Computed values

Crystal	Space group	System	Theory	Remark	Result
Y5IrZn4	P4/mmm	-	DFT-PBEsol	-	near-Fermi-level density of states (DOS, window half-width ≈ 0.2 eV) 0.805 states/eV per atom; VRH shear modulus G 38.03 GPa; polycrystalline Young's modulus (Hill) 97.95 GPa; elastic constant C11 118.7 GPa; elastic constant C12 59.60 GPa; elastic constant C13 59.52 GPa
NbCu2Zn3 (110) surface	P4/mmm	thickness t = 6.0 Å	DFT (r2SCAN)	doubtful	near-Fermi-level density of states (DOS, window half-width ≈ 0.2 eV) 0.667 states/eV per atom